First-principles data

r2SCAN-L gives Mo2CaSrO8 in I-4, No. 82 a hole effective mass m_h* harmonically averaged over directions of 2.441 mₑ and a ΔE_mix vs. I41/a CaMoO4 and I41/a SrMoO4 of 8.315 meV/atom.